Simulation summary

Crystal & Space group & Functional & ΔH_f [eV per atom] \\
\hline
Ga4N2PAs & I-42m & r²SCAN & -0.27 \\